Y3ScSi2C [No. 71] / r2SCAN / n(Y 4d) per atom summed over filled states: 1.9 / n(Sc 3d) per atom summed over filled states: 1.7 / mean energy of the filled scandium 3d states measured from the Fermi level: -2.38 eV / n(Si 3p) per atom summed over filled states: 3.4 / mean energy of the filled silicon 3p states measured from the Fermi level: -2.00 eV / n(C 2p) per atom summed over filled states: 3.4
C12H12Cl4N10Zn [No. 2] / r²SCAN+rVV10 / n(Zn 3d) per atom summed over filled states: 10 / Zn 3d-band center vs. VBM (occupied states): -4.47 eV / n(C 2p) per atom summed over filled states: 2.7 / C 2p-band center vs. VBM (occupied states): -5.12 eV / n(N 2p) per atom summed over filled states: 3.3 / N 2p-band center vs. VBM (occupied states): -4.95 eV
CuSe2O5 [No. 14] / r²SCAN+U / n(Cu 3d) per atom summed over filled states: 9.2 / Cu 3d-band center vs. VBM (occupied states): -3.15 eV / n(Se 4p) per atom summed over filled states: 2.1 / Se 4p-band center vs. VBM (occupied states): -4.94 eV / n(O 2p) per atom summed over filled states: 4.9 / O 2p-band center vs. VBM (occupied states): -2.92 eV
Sr2RhAg [No. 11] / r2SCAN / n(Rh 4d) per atom summed over filled states: 9.0 / mean energy of the filled rhodium 4d states measured from the Fermi level: -1.15 eV / n(Ag 4d) per atom summed over filled states: 9.9 / mean energy of the filled silver 4d states measured from the Fermi level: -4.83 eV
SrNi5P2 [No. 71] / r2SCAN / n(Ni 3d) per atom summed over filled states: 8.9 / mean energy of the filled nickel 3d states measured from the Fermi level: -2.11 eV / n(P 3p) per atom summed over filled states: 4.0 / mean energy of the filled phosphorus 3p states measured from the Fermi level: -5.25 eV
Sc2ZrNi9 [No. 194] / r2SCAN / n(Sc 3d) per atom summed over filled states: 1.9 / mean energy of the filled scandium 3d states measured from the Fermi level: -2.40 eV / n(Zr 4d) per atom summed over filled states: 3.1 / mean energy of the filled zirconium 4d states measured from the Fermi level: -2.69 eV / n(Ni 3d) per atom summed over filled states: 8.8 / mean energy of the filled nickel 3d states measured from the Fermi level: -2.10 eV
C7H10O5 [No. 1] / r²SCAN+rVV10 / n(C 2p) per atom summed over filled states: 2.6 / C 2p-band center vs. VBM (occupied states): -5.12 eV / n(H 1s) per atom summed over filled states: 0.6 / H 1s-band center vs. VBM (occupied states): -5.42 eV / n(O 2p) per atom summed over filled states: 4.6 / O 2p-band center vs. VBM (occupied states): -3.65 eV
CuZn2F6 [No. 58] / r²SCAN+U / n(Cu 3d) per atom summed over filled states: 9.1 / Cu 3d-band center vs. VBM (occupied states): -2.95 eV / n(Zn 3d) per atom summed over filled states: 10 / Zn 3d-band center vs. VBM (occupied states): -3.38 eV / n(F 2p) per atom summed over filled states: 5.8 / F 2p-band center vs. VBM (occupied states): -3.24 eV
TlHg2InBr4 [No. 1] / r²SCAN+rVV10 / n(Tl 6s) per atom summed over filled states: 2.0 / Tl 6s-band center vs. VBM (occupied states): -4.64 eV / n(Tl 6p) per atom summed over filled states: 1.0 / n(Hg 5d) per atom summed over filled states: 10 / Hg 5d-band center vs. VBM (occupied states): -5.16 eV / n(In 5s) per atom summed over filled states: 0.9
Ti4GaGe7 [No. 119] / r2SCAN / n(Ti 3d) per atom summed over filled states: 3.1 / mean energy of the filled titanium 3d states measured from the Fermi level: -2.01 eV / n(Ga 4s) per atom summed over filled states: 1.1 / mean energy of the filled gallium 4s states measured from the Fermi level: -6.74 eV / n(Ga 4p) per atom summed over filled states: 2.2 / mean energy of the filled gallium 4p states measured from the Fermi level: -4.46 eV
La3NiZn2 [Pnma] / r2SCAN / n(La 5d) per atom summed over filled states: 2.6 / mean energy of the filled lanthanum 5d states measured from the Fermi level: -1.57 eV / n(La 4f) per atom summed over filled states: 0.2 / mean energy of the filled lanthanum 4f states measured from the Fermi level: -1.14 eV / n(Ni 3d) per atom summed over filled states: 8.9 / mean energy of the filled nickel 3d states measured from the Fermi level: -1.89 eV
Sr2Rh4ZnSn3 [No. 115] / r2SCAN / n(Rh 4d) per atom summed over filled states: 8.6 / mean energy of the filled rhodium 4d states measured from the Fermi level: -2.30 eV / n(Zn 3d) per atom summed over filled states: 10 / mean energy of the filled zinc 3d states measured from the Fermi level: -7.13 eV / n(Sn 5s) per atom summed over filled states: 1.5 / mean energy of the filled tin 5s states measured from the Fermi level: -7.92 eV
La2Zn4Ga3Al [No. 115] / r2SCAN / n(Ga 4s) per atom summed over filled states: 1.3 / mean energy of the filled gallium 4s states measured from the Fermi level: -6.51 eV / n(Ga 4p) per atom summed over filled states: 2.8 / mean energy of the filled gallium 4p states measured from the Fermi level: -2.55 eV / n(Al 3p) per atom summed over filled states: 2.5 / mean energy of the filled aluminum 3p states measured from the Fermi level: -3.01 eV
LaPd4As2 [No. 136] / r2SCAN / n(As 4s) per atom summed over filled states: 1.5 / mean energy of the filled arsenic 4s states measured from the Fermi level: -11.64 eV / n(As 4p) per atom summed over filled states: 3.5 / mean energy of the filled arsenic 4p states measured from the Fermi level: -3.94 eV
Mn2CuSb3 [P-4m2] / r2SCAN / n(Sb 5p) per atom summed over filled states: 3.6 / mean energy of the filled antimony 5p states measured from the Fermi level: -3.51 eV
Mg2Pd2Zn15 [No. 166] / r2SCAN / n(Pd 4d) per atom summed over filled states: 9.6 / mean energy of the filled palladium 4d states measured from the Fermi level: -3.32 eV / n(Zn 3d) per atom summed over filled states: 10 / mean energy of the filled zinc 3d states measured from the Fermi level: -8.03 eV
NbZn5 [Cmmm] / r2SCAN / n(Nb 4d) per atom summed over filled states: 5.4 / mean energy of the filled niobium 4d states measured from the Fermi level: -1.90 eV / n(Zn 3d) per atom summed over filled states: 10 / mean energy of the filled zinc 3d states measured from the Fermi level: -7.55 eV
K2TcI4Cl2 [C2/m] / r²SCAN+rVV10 / n(Cl 3p) per atom summed over filled states: 5.5 / Cl 3p-band center vs. VBM (occupied states): -2.84 eV
VFeCoGe [No. 216] / r2SCAN / n(Ge 4s) per atom summed over filled states: 1.4 / mean energy of the filled germanium 4s states measured from the Fermi level: -10.39 eV / n(Ge 4p) per atom summed over filled states: 3.3 / mean energy of the filled germanium 4p states measured from the Fermi level: -4.74 eV
CoMnCrO4 [No. 74] / r²SCAN+U / n(O 2p) per atom summed over filled states: 5.1 / O 2p-band center vs. VBM (occupied states): -3.94 eV
C6H8ClNO2 [No. 2] / r²SCAN+rVV10 / n(N 2p) per atom summed over filled states: 3.5 / N 2p-band center vs. VBM (occupied states): -7.09 eV / n(Cl 3p) per atom summed over filled states: 5.7 / Cl 3p-band center vs. VBM (occupied states): -1.01 eV
Ti2PdCu3Al2 [No. 115] / r2SCAN / n(Al 3p) per atom summed over filled states: 2.8 / mean energy of the filled aluminum 3p states measured from the Fermi level: -3.49 eV
CsSrTiF6 [No. 74] / r²SCAN+U / n(Cs 5p) per atom summed over filled states: 6.0 / Cs 5p-band center vs. VBM (occupied states): -8.09 eV / n(Ti 3d) per atom summed over filled states: 2.0 / Ti 3d-band center vs. VBM (occupied states): -3.54 eV / n(F 2p) per atom summed over filled states: 5.7 / F 2p-band center vs. VBM (occupied states): -5.24 eV
Fe4Pt5Ga [No. 123] / r2SCAN / n(Ga 4p) per atom summed over filled states: 2.3 / mean energy of the filled gallium 4p states measured from the Fermi level: -5.48 eV